Calculations on triclinic Sr<sub>3</sub>Ga<sub>4</sub>O<sub>9</sub> (P-1) with HSE06 yield a calculated bandgap energy of 4.64 eV.
With HSE06, we obtain for SrTc2O8 (R-3) a calculated bandgap energy of 4.65 eV.
With HSE06, we obtain for RbBa2Nb3O10 (P4/mmm) a calculated bandgap energy of 2.80 eV.
Calculations on BaCdSbI (R-3m) with HSE06 yield a calculated bandgap energy of 0.74 eV.